First-principles data

DFT (PBEsol) predicts that Ge5Sn3 (P-4m2) has a lowest zone-center optical phonon frequency (negative if imaginary) of 34.09 cm-1, a lattice thermal conductivity at 300 K, averaged over x, y and z of 10.23 W/m·K, a κ_lat ⊥ c at 300 K of 11.80 W/m·K and an average lattice thermal conductivity of the isotopically pure crystal at 300 K of 10.74 W/m·K.

PET-OMat-S (machine-learned potential) gives MgGeN2 (I-42d) (at 3 GPa) a lowest zone-center optical phonon frequency (negative if imaginary) of 247.1 cm-1, a lattice thermal conductivity at 300 K, averaged over x, y and z of 56.22 W/m·K, a κ_lat ⊥ c at 300 K of 56.10 W/m·K, a c-axis lattice thermal conductivity at 300 K of 56.44 W/m·K and an average lattice thermal conductivity of the isotopically pure crystal at 300 K of 62.18 W/m·K.

PET-MAD-S 1.6 (machine-learned potential) predicts that Al4CuRh2 (P4/mmm) has a lowest zone-center optical phonon frequency (negative if imaginary) of 115.2 cm-1.

HSE06 hybrid DFT gives AlNiRuTi (F-43m) a lowest zone-center optical phonon frequency (negative if imaginary) of 200.5 cm-1.

DFT (PBEsol) predicts that red lead (Pb3O4) (Pbam) (+1.5% biaxial strain in the (100) plane) has a lowest zone-center optical phonon frequency (negative if imaginary) of 29.79 cm-1, a direction-averaged optical dielectric constant of 6.842 and a long-wavelength index of refraction (isotropic average) of 2.616. Experiment gives unstrained Pb3O4 (P42/mbc) a refractive index of 2.42 (at 589 nm).

DFT (PBEsol) predicts that HfPbSi2O8 (I-4m2) has a lowest zone-center optical phonon frequency (negative if imaginary) of 121.8 cm-1, a direction-averaged optical dielectric constant of 4.702, a lattice thermal conductivity at 300 K, averaged over x, y and z of 11.52 W/m·K, a κ_lat ⊥ c at 300 K of 11.08 W/m·K, a c-axis lattice thermal conductivity at 300 K of 12.40 W/m·K and an average lattice thermal conductivity of the isotopically pure crystal at 300 K of 11.56 W/m·K.

r2SCAN meta-GGA predicts that NPS (I212121) has a lowest zone-center optical phonon frequency (negative if imaginary) of 108.6 cm-1, a direction-averaged optical dielectric constant of 4.803 and a long-wavelength index of refraction (isotropic average) of 2.192.

HSE06 hybrid DFT predicts that AlAs3B2 (P3m1) has a lowest zone-center optical phonon frequency (negative if imaginary) of 82.72 cm-1.

MACE-MPA-0 (machine-learned potential) gives NTiV (P3m1) a lowest zone-center optical phonon frequency (negative if imaginary) of 118.2 cm-1.

r2SCAN meta-GGA gives LaLi2LuTe4 (P2/m) a lowest zone-center optical phonon frequency (negative if imaginary) of 43.72 cm-1, a direction-averaged optical dielectric constant of 7.305 and a long-wavelength index of refraction (isotropic average) of 2.703.

SevenNet-0 (machine-learned potential) gives Pt3Se8 (R-3) a lowest zone-center optical phonon frequency (negative if imaginary) of 31.98 cm-1.

SevenNet-l3i5 (machine-learned potential) gives Mo4NbTi (Cmmm) a lowest zone-center optical phonon frequency (negative if imaginary) of 125.2 cm-1.

HSE06+D3(BJ) gives MoReS3Te (P3m1) (at 6 GPa) a lowest zone-center optical phonon frequency (negative if imaginary) of 47.50 cm-1.

r²SCAN+D3(BJ)-ATM predicts that CdF2H2O2Sr (Pm) (on the lattice of CaCdH2O2F2) has a lowest zone-center optical phonon frequency (negative if imaginary) of 43.50 cm-1, a direction-averaged optical dielectric constant of 2.623 and a long-wavelength index of refraction (isotropic average) of 1.619.

HSE12s+SOC predicts that GaWZn2 (P4/mmm) has a lowest zone-center optical phonon frequency (negative if imaginary) of 138.1 cm-1.

PET-MAD-S 1.6 (machine-learned potential) predicts that As4CdSi2Zn (I-4) (+1% biaxial strain in the (100) plane) has a lowest zone-center optical phonon frequency (negative if imaginary) of 64.38 cm-1.

r2SCAN meta-GGA predicts that AsNbRu (F-43m) (on the lattice of NbRuSb) has a lowest zone-center optical phonon frequency (negative if imaginary) of 156.7 cm-1, a direction-averaged optical dielectric constant of 21.21, a long-wavelength index of refraction (isotropic average) of 4.606 and an extraordinary minus ordinary refractive index of 0.000.

DFT (PBEsol) predicts that Al2PSb (R3m) (-4.5% biaxial strain in the (10-10) plane) has a lowest zone-center optical phonon frequency (negative if imaginary) of 49.11 cm-1, a lattice thermal conductivity at 300 K, averaged over x, y and z of 21.40 W/m·K, a κ_lat ⊥ c at 300 K of 23.83 W/m·K, a c-axis lattice thermal conductivity at 300 K of 16.53 W/m·K and an average lattice thermal conductivity of the isotopically pure crystal at 300 K of 21.60 W/m·K.

HSE06 hybrid DFT predicts that AlF6LiRb2 (P-3m1) has a lowest zone-center optical phonon frequency (negative if imaginary) of 32.30 cm-1.

r2SCAN meta-GGA gives wurtzite-stannite CdCu2S4Si (+0.75% uniaxial strain along [010]) a lowest zone-center optical phonon frequency (negative if imaginary) of 51.93 cm-1, a direction-averaged optical dielectric constant of 6.719 and a long-wavelength index of refraction (isotropic average) of 2.592.

rVV10 gives YFI2 (P63/mmc) (+3% biaxial strain in the (11-20) plane) a lowest zone-center optical phonon frequency (negative if imaginary) of 11.42 cm-1.

rev-vdW-DF2 gives L12 AgPt3 a lowest zone-center optical phonon frequency (negative if imaginary) of 121.0 cm-1.

r2SCAN meta-GGA predicts that BaSiZn (P63/mmc) has a lowest zone-center optical phonon frequency (negative if imaginary) of 66.93 cm-1.

DFT (PBEsol) gives AlZn8 (I4/mmm) a lowest zone-center optical phonon frequency (negative if imaginary) of 76.54 cm-1.

rVV10 gives SnAs4Se7 (P-3m1) (on the lattice of SnSb4Se7) a lowest zone-center optical phonon frequency (negative if imaginary) of -97.89 cm-1.

r2SCAN meta-GGA gives AsIn2O8Ta (Cmmm) a lowest zone-center optical phonon frequency (negative if imaginary) of -72.63 cm-1, a direction-averaged optical dielectric constant of 4.614 and a long-wavelength index of refraction (isotropic average) of 2.148.

r2SCAN meta-GGA predicts that Cu2CdGeS4 (I-4) (on the lattice of Cu2ZnGeS4) has a lowest zone-center optical phonon frequency (negative if imaginary) of 59.48 cm-1.

r2SCAN meta-GGA predicts that AlN4Sc3 (I4/mmm) (at 2.5 GPa) has a lowest zone-center optical phonon frequency (negative if imaginary) of -56.36 cm-1.

vdW-DF3-opt1 predicts that Hf3NZr (Pm-3m) has a lowest zone-center optical phonon frequency (negative if imaginary) of 119.5 cm-1.

SevenNet-l3i5 (machine-learned potential) gives LaRh2Zn3 (P6/mmm) a lowest zone-center optical phonon frequency (negative if imaginary) of 46.67 cm-1.

DFT-LDA gives SrMgAgBi (F-43m) a lowest zone-center optical phonon frequency (negative if imaginary) of 59.06 cm-1.

DFT (PBEsol) gives AuPSr2 (R-3m) a lowest zone-center optical phonon frequency (negative if imaginary) of 66.55 cm-1.